DFT results

| Compound | Symmetry | Case | Functional | Remark | Total spin magnetic moment of the cell [μ_B] | Largest atomic spin magnetic moment [μ_B] |
|---|---|---|---|---|---|---|
| Ga2AsSb | P3m1 | neutral Sb-on-Ga antisite (next to 1 As and 3 Sb), 36-atom cell | PBE0 | doubtful: the k-mesh, or the interpolation on it, may be too coarse | 2 | 0.159 |